First-principles data

r2SCAN+SOC run on Mg₅AgIn₄ (space group P4/mmm), (110) facet, t_film = 9.2 Å finished: vacuum work function = 3.99 eV
r²SCAN run on Al₇P₃As₄ (space group R3m), neutral As monovacancy (V_As) (site 4 of 4), calculated in a cell of 42 atoms (remark: doubtful) finished: cell spin magnetic moment = 0.111 μ_B, max. atomic spin moment m_s = 0.011 μ_B
SG4 run on Mg₂Cd₅STe₆ (space group Cm) finished: calculated widest gap in the density of states around E_F = 0.868 eV, calculated occupied-unoccupied gap = 0.868 eV
mBEEF run on HfNbZn₂ (space group P4/mmm), neutral Hf monovacancy (V_Hf), 32-atom supercell, referenced to the pure elements (remark: doubtful: it includes the strain energy of another functional's geometry) finished: formation energy E_f = 2.73 eV
r²SCAN run on Ca3V2O8 (space group C2/m), Fe substituting for Ca (site 1 of 2), 1 in 12 (remark: doubtful: the cell's symmetry or starting geometry may have kept it from a lower structure) finished: calculated widest gap in the density of states around E_F = 1.723 eV, calculated occupied-unoccupied gap = 0.919 eV; vs experimental value: undoped Ca3V2O8 (R3c): optical gap 3.5 eV (fundamental absorption boundary, optical absorption)
rVV10 run on Nb2Se3 (space group P3m1), sheet, 2 layers (remark: doubtful) finished: vacuum work function = 5.26 eV
PBEsol run on Ti₃Ag₃S₈ (space group R3̄m), Nb-for-Ti substitution (Nb_Ti), 1 out of 6 finished: density of states within about 0.4 eV of the Fermi energy = 0.388 states/eV per atom
HSE06 run on calcium tungstate (space group I4₁/a), Rh-for-W substitution (Rh_W), 25% Rh substitution finished: calculated occupied-unoccupied gap = 1.759 eV, cell spin magnetic moment = 1 μ_B, max. atomic spin moment m_s = 0.398 μ_B
rev-vdW-DF2 run on CoSn, (101̄0)-oriented slab, approx. thickness 10 Å, Si instead of the outermost Sn finished: density of states within about 0.2 eV of the Fermi energy = 0.917 states/eV per atom, degree of spin polarisation around E_F = -38.59 %, max. atomic spin moment m_s = 0.391 μ_B
r²SCAN run on Ba₂Au₂SnAs (space group P6̄m2) finished: lattice parameter a = 4.641 angstrom, lattice parameter c = 9.621 angstrom
r²SCAN run on Ba₂Ti₁₃O₂₂ (space group Cmce) finished: calculated occupied-unoccupied gap = 0.000 eV
r2SCAN+D3(BJ) run on HfAt4 (space group P-1), V substituting for Hf, 1 in 6 finished: substitutional energy = 2.50 eV